First-principles data

Formula	Space group	Method	Volume [Å³ per atom]
SnCuPd₂	Fm-3m, #225	r2SCAN	15.4
Nb2In2Pb13S3	P-6m2	r2SCAN	27.2